* intermetallic EuAgAl3 (I4mm): PBEsol+SOC net moment 1.36 μB/atom
* intermetallic GdAu2ZnAl (Cmme): PBE+U net moment 0.00 μB/atom